Simulation summary

tetragonal CaCs2I4 in I4/mmm by r2SCAN meta-GGA => ΔHf -1.97 eV/atom